First-principles data

r2SCAN+rVV10 predicts that orthorhombic PbHfS3 [Pnma] has a formation energy per atom of -1.38 eV atom⁻¹.
r2SCAN+rVV10 predicts that SrCa4O5 [C2/m] has a formation energy per atom of -3.22 eV atom⁻¹.
r2SCAN gives monoclinic Ag8Al8PoS15 [C2] a formation energy per atom of -0.86 eV atom⁻¹.
HSE06 predicts that triclinic Rb4SnO4 [P-1] has a formation energy per atom of -1.45 eV atom⁻¹.